First-principles data

formula & symmetry & method & result & experiment \\
\hline
LiSrSb & P4/nmm, No. 129 & DFT-PBEsol & elastic constant C$_{33}$ 47.93 GPa; elastic constant C$_{44}$ 26.42 GPa; Poisson's ratio (Hill) 0.216; polycrystalline longitudinal sound velocity 3.970 km/s; transverse wave speed c$_{T}$ in a polycrystalline solid 2.388 km/s; Debye temperature (elastic) 262.1 K & - \\
CaAl4O7 & C2/c & r2SCAN+D4 & mean high-frequency relative permittivity 2.683; mean long-wavelength refractive index 1.638 & refractive index 1.64 (single crystal, approximate, 0.4% Nd) \\